Calculated properties

Formula, Symmetry, Theory, Result, observed
tetragonal AuCu2Pd3Ni2, #115, r²SCAN, largest local moment 0.97 Bohr magnetons; saturation magnetic polarisation Js 0.26 T; spin polarization ratio at the Fermi energy (absolute value) 60 %; energy of the lowest non-ferromagnetic order relative to the ferromagnetic state 30 meV per magnetic atom, -
monoclinic Cr2La2B3, #12, r²SCAN, ρ_calc 5.55 g/cm3; E_hull (compound itself excluded from the hull) 92 meV per atom; E_coh 5.03 eV atom⁻¹; N(EF) 0.55 per eV per atom, -
rhombohedral Cu5Co3, #166, GGA-PBEsol, modulus of rigidity 80 GPa; Young's modulus E 210 GPa, -
orthorhombic Pd5As3, #38, r2SCAN+rVV10, enthalpy of formation -0.33 eV atom⁻¹, -
rhombohedral zinc metasilicate (ZnSiO3), #148, r²SCAN, bulk modulus 35 GPa, "ZnSiO3 (ilmenite): bulk modulus 216 GPa (K' assumed 4, static compression XRD)"
orthorhombic Be12Sb4O21, #44, r²SCAN, volume 9.2 Å3/atom, -
CuFeRh4O8, F-43m, r2SCAN+U, largest local moment 3.76 Bohr magnetons; saturation magnetic polarisation Js 0.38 T; energy of the lowest non-ferromagnetic order relative to the ferromagnetic state 2.8 meV per magnetic atom, -
monoclinic NbInO3, #12, r²SCAN, volume 16.1 Å3/atom, -